Computed values

HSE06 predicts that substitutional antimony on the bismuth site (site 2 of 2) in LiIrBi2O6 in R3 (1 out of 6) has a D(E) averaged from about 0.4 eV below to about 0.4 eV above EF of 0.208 states/eV per atom.

PBEsol gives substitutional sulfur on the tellurium site in Zr6CuTe2 in P31m (1 out of 12) a D(E) averaged from about 0.4 eV below to about 0.4 eV above EF of 0.709 states/eV per atom.

r²SCAN gives a neutral vacancy on the silver sublattice in Pd2AgCuIn in R3m (35-atom supercell) a D(E) averaged from about 0.4 eV below to about 0.4 eV above EF of 0.489 states/eV per atom.

PBEsol predicts that neutral tantalum on the zinc site in Ta2MoZn in P4/mmm (32-atom supercell) has a D(E) averaged from about 0.4 eV below to about 0.4 eV above EF of 0.557 states/eV per atom.

r2SCAN+rVV10 gives Ba2IrCu in R3m a D(E) averaged from about 0.4 eV below to about 0.4 eV above EF of 0.648 states/eV per atom.

r²SCAN predicts that neutral hafnium on the zirconium site (site 1 of 5) in HfZr12Zn3 in P4/mmm (32-atom supercell) has a D(E) averaged from about 0.4 eV below to about 0.4 eV above EF of 0.966 states/eV per atom.

SOGGA predicts that substitutional gallium on the aluminum site in V6AlSn in Pm-3 (1 out of 4) has a D(E) averaged from about 0.4 eV below to about 0.4 eV above EF of 1.401 states/eV per atom, a spin polarization near EF of -7.64 %, a cell spin magnetic moment of 5.719 μ_B and a highest spin moment of any atom of 0.206 μ_B.

r2SCAN+SOC gives Al substituting for Ni (next to 1 Ge, 3 Ni, 6 Ru and 4 Si) in Ru2Ni5Ge2Si2 in P3m1 (1 in 15) a D(E) averaged from about 0.4 eV below to about 0.4 eV above EF of 0.488 states/eV per atom.

PBEsol predicts that substitutional nickel on the silicon site in full-Heusler Co2FeSi (1 out of 8) has a D(E) averaged from about 0.4 eV below to about 0.4 eV above EF of 0.928 states/eV per atom, a spin polarization near EF of -56.55 %, a cell spin magnetic moment of 42.06 μ_B and a highest spin moment of any atom of 2.744 μ_B.

PBEsol gives substitutional nitrogen on the carbon site (next to 2 Ge and 2 Si) in ordered Ge1.5Si3.5C in Cm (1 out of 6) a D(E) averaged from about 0.4 eV below to about 0.4 eV above EF of 0.114 states/eV per atom.

HSE12s predicts that a neutral Pt-on-La antisite (next to 1 La, 12 Pt and 3 Zn) in La3Pt8Zn in Cm (36-atom cell) has a D(E) averaged from about 0.4 eV below to about 0.4 eV above EF of 0.394 states/eV per atom.

LAK predicts that substitutional magnesium on the platinum site in fluorite-type PtAl2 (1 out of 8) has a D(E) averaged from about 0.4 eV below to about 0.4 eV above EF of 0.370 states/eV per atom.

SOGGA11 gives BaSb2P in C2/m (remark: doubtful: it relaxed to a cell whose proportions differ from the given one's by over 8%) a D(E) averaged from about 0.4 eV below to about 0.4 eV above EF of 0.225 states/eV per atom.

MS-PBEl gives WC-type RuB a D(E) averaged from about 0.4 eV below to about 0.4 eV above EF of 0.279 states/eV per atom.

rVV10 gives substitutional carbon on the nitrogen site (next to 6 V) in NbVN2 in P-6m2 (1 out of 24) a D(E) averaged from about 0.4 eV below to about 0.4 eV above EF of 0.375 states/eV per atom.

HSEsol gives substitutional arsenic on the silicon site (next to 3 Mo, 5 Si and 2 W) in W3MoGe2Si6 in C2/m (1 out of 18) a D(E) averaged from about 0.4 eV below to about 0.4 eV above EF of 0.122 states/eV per atom.

HSE06 predicts that Mg substituting for In in ScZr9In2 in P4/mmm (1 in 8) has a D(E) averaged from about 0.4 eV below to about 0.4 eV above EF of 0.836 states/eV per atom.

r2SCAN+SOC predicts that a neutral vacancy on the gold sublattice in Ba5RhAu2 in Pbam (32-atom supercell) has a D(E) averaged from about 0.4 eV below to about 0.4 eV above EF of 0.700 states/eV per atom.

r2SCAN+D3(BJ) predicts that substitutional fluorine on the oxygen site (site 3 of 3) in CuInO3 in R3m (1 out of 21) has a D(E) averaged from about 0.4 eV below to about 0.4 eV above EF of 0.400 states/eV per atom.

PBEsol predicts that substitutional magnesium on the vanadium site in ZnV2O4 in I4_1/amd (1 out of 8) has a D(E) averaged from about 0.4 eV below to about 0.4 eV above EF of 0.559 states/eV per atom, a spin polarization near EF of 2.47 %, a cell spin magnetic moment of 1.347 μ_B and a highest spin moment of any atom of 1.266 μ_B.

r²SCAN gives Nb substituting for Sc in ScNi2In in Fm-3m (25% Nb) a D(E) averaged from about 0.4 eV below to about 0.4 eV above EF of 0.662 states/eV per atom.

HSE06+D3(BJ) predicts that substitutional zirconium on the niobium site (site 1 of 2) in Nb3S4 in P-3m1 (1 out of 12) has a D(E) averaged from about 0.4 eV below to about 0.4 eV above EF of 0.187 states/eV per atom.

PBEsol gives substitutional iron on the vanadium site (next to 8 Ni and 4 V) in V3Ni5 in Pbam (1 out of 12) (remark: doubtful: the average over energy may be far from the value at the Fermi level itself, and can even change the other way) a D(E) averaged from about 0.4 eV below to about 0.4 eV above EF of 0.998 states/eV per atom.

WC predicts that Ga5AlN3As3 in P31m has a D(E) averaged from about 0.4 eV below to about 0.4 eV above EF of 0.136 states/eV per atom.